| crystal | space group | system | theory | remark | result |
|---|---|---|---|---|---|
| RbAmO2F2 | R-3m | +2.25% biaxial strain in the (11-20) plane | HSE12s | - | largest local magnetic moment (spin contribution) 3.598 μ_B |
| Cd3Zn3S4Se2 | C2/m | - | MACE-MPA-0+D3(BJ) (machine-learned potential) | - | incompressibility 74 GPa |
| Cu2HfZr2S8 | C2/m | - | LDA | doubtful: it includes the strain energy of another functional's geometry | enthalpy of formation -1.19 eV atom⁻¹ |
| ordered CuZn0.5Cd0.5GaS3 | P1 | -1.2% biaxial strain in the (001) plane | r2SCAN | - | electron effective mass 0.17 m_0 |
| Ga2RuIr | Fm-3m | - | r2SCAN | - | incompressibility 239 GPa |
| L21 NbCo2Sn | - | - | HSE06 | - | computed bandgap 0.00 eV |
| Hg2Cd3S4Te | R3m | - | PET-OMat-S (machine-learned potential) | - | arithmetic mean of the Voigt and Reuss shear moduli 15.18 GPa; Hill-averaged Young's modulus 41.04 GPa; elastic constant C11 69.18 GPa; elastic constant C12 33.96 GPa; elastic constant C13 32.73 GPa; elastic constant C33 80.02 GPa |
| RhNi7 | Fm-3m | - | PBEsol | - | net magnetization 0.68 μB per atom |
| Ni3Ga | I4/mmm | - | r2SCAN | - | density of states within about 0.2 eV of the Fermi energy 1.291 states/eV per atom; Fermi velocity averaged over the Fermi surface 1.835 10⁵ m/s |
| PtNi2Ga | I-4m2 | at 5 GPa | PBEsol | - | density of states within about 0.2 eV of the Fermi energy 1.222 states/eV per atom; Fermi velocity averaged over the Fermi surface 2.223 10⁵ m/s |
| ordered HfS0.4Se1.6 | C2/m | - | rev-vdW-DF2 | - | enthalpy of formation -1.42 eV atom⁻¹ |
| MnTiF6 | Fm-3m | -1.5% biaxial strain in the (111) plane | r2SCAN | - | net magnetization 0.62 μB per atom |
| ordered Hf0.6Zr0.4S0.2Se1.8 | P3m1 | - | HSE06+D3(BJ) | - | computed bandgap 1.01 eV |
| Hf3Cr2C2N3 | R3m | - | MACE-MPA-0 (machine-learned potential) | - | arithmetic mean of the Voigt and Reuss shear moduli 149.4 GPa; Hill-averaged Young's modulus 370.1 GPa; elastic constant C11 448.3 GPa; elastic constant C12 160.9 GPa; elastic constant C13 128.7 GPa; elastic constant C33 397.1 GPa |
| ordered Ga0.75Al0.25Se0.625S0.375 | P3m1 | - | rev-vdW-DF2 | - | directional harmonic mean hole mass ⟨1/mh*⟩⁻¹ 0.388 m_0 |
| Fe2Pt | C2/m | - | LDA | - | V/N 12.3 Å3/atom |